1. Fe4Zn3, (001)-oriented slab, roughly 10 Å in thickness, a {100} face of the cubic parent, outermost zinc substituted with silver: WC net spin moment 1.35 μB per atom
2. mercury(II) selenide (Pmn21, orthorhombic), (100) surface, thickness t = 9.8 Å: DFT-HSE06 average nearest-neighbor distance 2.624 Å, vertical distance between the film's topmost and bottommost nuclei 8.791 Å, minimum nearest-neighbour distance 2.599 Å
3. La2CoNiO5 (P-1): HISS largest local spin magnetic moment μ_spin 2.634 μB
4. Cs3Au2Br (P4/mmm), (101) surface, 8.0 Å film: MS1 γ_surf 0.25 J/m^2
5. Bi8Se3 (C2/m, monoclinic), substitutional Cl impurity at the Se site (6-fold site), site fraction 1/9: r2SCAN+D4 (remark: doubtful) ΔE_sub -0.24 eV
6. Sr2Ir2Sn (C2/c, monoclinic): DFT (LDA) (remark: doubtful: it includes the strain energy of another functional's geometry) formation energy per atom -0.49 eV per atom
7. Hf4Te3Se (C2, monoclinic): mBEEF mixing enthalpy with respect to I41md HfSe and I41md HfTe 36.09 meV/atom
8. Sn5SiGe6 (P1, triclinic), substitutional Ga impurity at the Sn site (next to 3 Ge and 1 Sn), site fraction 1/10: PET-MAD-S 1.6 (machine-learned potential) ΔE_sub -0.28 eV